- VSeF2 [P-1]: r²SCAN+U+rVV10 volume per atom 16.2 Å3/atom
- TiSc2O5 [Pnma]: r2SCAN volume per atom 11.1 Å3/atom